Simulation summary

crystal & space group & system & functional & remark & result \\
\hline
non-crystalline In-Ga oxide of metal composition In:Ga = 1:1 & - & O atom (bonded to 2 In and 1 Ga; 3.70 Å from the defect) at an O vacancy holding one H (charge +1; as H on metal; the missing O was bonded to 1 In and 2 Ga; nearest metals Ga at 1.6 Å, In at 2.1 Å, Ga at 2.1 Å, In at 3.5 Å and Ga at 3.7 Å) & HSE06 on r²SCAN geometries & such values missed their lab check; a learned potential made the glass & ¹⁷O C_Q 4.38 MHz \\
BaSnO3 & Pm-3m & cubic perovskite structure, in tension along [100], other stresses relaxed & r²SCAN & - & σ_true at 1% tensile strain 2.37 GPa; σ_true at 2.5% tensile strain 5.53 GPa; σ_true at 5% tensile strain 9.84 GPa \\
pristine (0001) face of beta-Si3N4 & - & band of the umbrella of CH3 bonded to Si (2 modes per cell) at the reacting site after the step SiMe3(NMe2) → SiMe3* + NMe2*, cell covering 1.5 square nanometres & GGA-PBEsol & not checked against measurements; the product may have lower forms & infrared band strength per cell for out-of-plane polarisation 16 km/mol \\
initially bare amorphous HfO2, then modified (O replaced by 2 Cl: 5.0 per nm²) & - & recoil ejection of HfCl4 from the surface, kick along the outward normal to the group HfCl4 as a whole with ligands that it shared with its neighbours, which has 1 Hf-O, 1 Hf-Cl and 1 Cl-Hf bonds to the surface and whose Hf lies 1.94 Å below the highest atom, 1.19 nm² cell at 0 K & r²SCAN+rVV10 on r²SCAN geometries & not checked against measurements; a learned potential made the glass & frozen-geometry removal energy E_rem of neutral HfCl4 4.47 eV \\
NbB2 & P6/mmm & Be-on-B substitution (Be_B) & RPBE on r²SCAN geometries & not checked against measurements & defect formation energy of dissolved Be, chemical potentials fixed by bulk Be and bulk B 0.00 eV \\
Sc in place of one Al atom in the top plane of the Al-terminated Al3Ti(110) surface & - & - & rev-vdW-DF2 & this method missed its lab check on pure metals & E_f(Sc_Al) with respect to solid Sc and Al 0.41 eV; segregation energy relative to the equivalent site 5.4 Å below the surface (negative if this site is favored) -0.58 eV \\
amorphous Ga-Zn oxide (Ga:Zn = 1:1) & - & Ga atom (bonded to 4 O; 2.84 Å from the defect) at an O vacancy holding one H (charge +1; as H on metal; the missing O was bonded to 1 Ga and 2 Zn; nearest metals Zn at 1.6 Å, Zn at 1.9 Å, Ga at 2.8 Å, Ga at 3.2 Å and Ga at 3.4 Å) & HSE06 on r²SCAN geometries & such values missed their lab check; a learned potential made the glass; includes a lasting rearrangement of the glass & ⁷¹Ga quadrupolar coupling constant C_Q -19.3 MHz \\
5-layer MoS2 in the AbA CaC AcA CaC AcA stacking sequence & - & bottom-up stacking notation, uppercase anions & optB86b-vdW & not checked against measurements; this method probably binds layers somewhat too strongly & Eb per interface 25.31 meV/Å^2 \\
MoP & P-6m2 & Os interstitial defect (Os_i) & r²SCAN & not checked against measurements & E_sol(Os) vs. bulk Os 6.69 eV \\
Zr(CH3O)(MeCp)2(CH2) adsorbed on Si-terminated ZrSi2(021) (axes c < a < b) & - & - & rev-vdW-DF2 & - & shortest adsorbate-to-substrate C–Si bond distance 1.89 angstrom; shortest adsorbate-to-substrate C–Zr bond distance 2.54 angstrom; r_max(Zr–C), adsorbate-internal bonds 2.58 angstrom; longest carbon-carbon bond length in the adsorbate 1.50 angstrom; Zr–O bond length in the adsorbate 1.96 angstrom; C–O bond length in the adsorbate 1.40 angstrom \\
substitutional Zn on an Hf site near the amorphous HfO2/amorphous InGa3Zn2O8 interface & - & located 5.6 Å from interface 2 within amorphous HfO2, 7 O nearest neighbours, EF at VBM(a-InGa3Zn2O8), μ referenced to hcp Zn, hcp Hf & HSE & one site in one model; not converged with the cell's size; a hybrid's energy for a metal is a doubtful reference; not checked against measurements & E_f (q = +2) 7.22 eV; E_f (q = +1) 8.51 eV \\
CHC adsorbed on Ir(111) with an N precoverage of 3.9 nm⁻² & - & 1.03 nm² of surface per periodic cell & rev-vdW-DF2 & - & shortest adsorbate-to-substrate C–Ir bond distance 1.91 angstrom; C–C bond length in the adsorbate 1.34 angstrom; C–H bond length in the adsorbate 1.09 angstrom \\
amorphous In-Ga-Zn-O (In:Ga:Zn = 1:4:1) & - & O atom (bonded to 2 Ga and 1 Zn; 3.10 Å from the defect) at an O vacancy (charge 0; the missing O was bonded to 2 Ga and 1 Zn; nearest metals Ga at 1.6 Å, Zn at 1.7 Å, Ga at 2.2 Å, Ga at 2.6 Å and In at 3.3 Å) & r²SCAN & not checked against measurements; a learned potential made the glass; with the core hole its sign may differ & O 1s binding energy shift in the initial-state approximation, relative to the O mean in the pristine film -0.16 eV; ΔEB(O 1s, initial state) with respect to the same site in the defect-free cell -0.09 eV \\
Al2O3/In0.5Ga0.5As(001) with the substrate ending in a cation plane & - & O atom (bonded to 4 Al at 1.77 to 2.15 Å; 4.8 Å from the defect's centre; 5.0 Å into the amorphous Al2O3 from the interface) at an O vacancy (charge +2; 0.8 Å into the amorphous Al2O3 from the interface) in a stack & HSE & one small model of the interface; the alloy is an ordered stand-in; atoms move off their sites & ground-state O partial charge from intrinsic atomic orbitals -0.85 e \\
4H-SiC & P63mc & B on C's site next to Si on C's site, 4H polytype, charge 0, spin 1/2, on the quasi-cubic site of C and the quasi-cubic site of C, about C1 symmetry, nucleus: Si with 4 Si at 2.16 to 2.20 Å, part of the defect, 2.95 Å from the atom with the most spin & r²SCAN on HSE06 geometries & - & atomic spin population (Voronoi partitioning) 0.174 electrons \\
amorphous In-Ga-Zn-O (In:Ga:Zn = 5:1:3) & - & Zn atom (neighbours O at 1.90, 2.00 and 2.05 Å; H at 1.62 Å; nearest metal In at 2.75 Å; 1.62 Å from the defect) at an O vacancy holding one H (charge -1; as H on metal; the missing O was bonded to 3 In and 1 Zn; nearest metals In at 2.0 Å, In at 2.0 Å, Zn at 2.3 Å, In at 2.5 Å and In at 3.7 Å) & HSE06 on r²SCAN geometries & such values missed their lab check; a learned potential made the glass; it may ionize in a larger cell; metals trap two of the electrons, and in HSE06 such forms are almost never as stable as charge +1; the sign means little, as η is near 1 & electric quadrupole interaction constant C_Q(⁶⁷Zn) -17.9 MHz; EFG tensor asymmetry 0.91 \\
gas-phase ion-pair formation e⁻ + Cu(acac)(thf) → Cu(acac)⁻ + THF⁺ + e⁻ & - & acac: acetylacetonato, thf: tetrahydrofuran & B2GP-PLYP-D3(BJ)//ωB97X-D3(BJ) & not checked against measurements & minimum energy thermochemically required for the reaction at 0 K 10.01 eV \\
elementary step *HF → *F + *H on Rh(100) & - & - & rev-vdW-DF2 & this method missed its lab check & intrinsic activation energy of the surface step, from the adsorbed reactant 0.38 eV; apparent activation barrier, referenced to the gas-phase reactant 0.18 eV \\
Mg substituting for Al at the Σ11 (113)[1-10] symmetric tilt grain boundary in L12 Al3Sc & - & 1.81 solute atoms per nm² & r²SCAN & - & shortest Mg–Sc interatomic distance 2.89 angstrom; shortest Mg–Al interatomic distance 2.93 angstrom; Bader charge of the Mg solute 1.30 e; GB expansion along the plane normal, referenced to the clean GB 0.03 angstrom \\
ZrSiO4 & I41/amd & vacancy of O next to a vacancy of O, charge -1, spin 1/2, about C2 symmetry, nucleus: Si with 3 O at 1.68 to 1.69 Å, 3.32 Å from the atom with the most spin, mean of 2 alike & r²SCAN on HSE06 geometries & this charge is never the stable one; the isotropic part lacks core polarization & isotropic part of the ²⁹Si hyperfine tensor 39.9 MHz; anisotropic ²⁹Si hyperfine constant b (A∥ = a + 2b) 1.64 MHz \\
bare Ru(10-10) & - & ordered monolayer of the amine C6H7N (R-NH2 → RNH2*, R = phenyl), 3.49 molecules per nm², 2 per cell & rev-vdW-DF2 & this kind of calculation missed its lab check; a ring has leant over, and binds through its carbons & monolayer thickness d between the uppermost atoms of the uncoated substrate and of the molecules, neglecting H 4.1 angstrom \\
pristine p(2×2)-reconstructed Ge(100) with buckled dimers & - & C atom (bonded to H and 2 C) of intact adsorbed pyrrole, θ = 0.78 nm⁻² & PBEsol ΔSCF on r²SCAN+rVV10 geometries & less sure, as electrons probably drifted into a level that the hole pulls down & C 1s BE (vs. E_vac of the adsorbate-free surface, one-point calibration to experiment) 289.54 eV \\
In2O3 with an amorphous structure & - & In atom (bonded to 5 O; 2.77 Å from the defect) at an O vacancy holding two H (charge +2; as one H on metal and a hydroxyl; the missing O was bonded to 4 In; nearest metals In at 2.1 Å, In at 2.1 Å, In at 2.4 Å, In at 2.6 Å and In at 3.5 Å) & r²SCAN & such values missed their lab check, which had only other elements; a learned potential made the glass & ¹¹⁵In nuclear quadrupole coupling constant (C_Q) -174 MHz; EFG tensor asymmetry 0.54 \\
cleavage of the In–P bond by aqueous OH⁻ in the In(OH)2(H2O)-PH2 cluster model of InP & - & 3 extra explicit H2O, [etchant] = 1 M, hydrolysis pathway & r²SCAN-D4/SMD//B3LYP-D4 & this method missed its lab check; includes the metal's uptake of water; the metal may hold too few waters & Gibbs energy of TS-1 relative to the free reactants, In-P breaks, at 25 °C 57.5 kJ/mol; ΔG(INT) relative to reactants at infinite separation, bond broken, no new group other than water on the metal, 25 °C 46.1 kJ/mol \\